one-shot HSE06 on r²SCAN+rVV10 orbitals and geometries predicts that a freestanding Hf0.5Zr0.5O2 membrane with (001) faces and 2 cation layers, derived from the polar oIII polymorph (Pca2_1) (polar axis c, Hf and Zr in alternate planes, with 2 × (O replaced by 2 F) on each face per 26 Å² cell, faces named by its polarization as cut) (remark: not checked against measurements; the film left that phase as it relaxed, and what it became depends on the search; rough, as the bare film leaves this phase) has a ΔE per O → 2 F exchange vs. the bare slab (HF in, H2O out, negative if favorable) of -2.201 eV.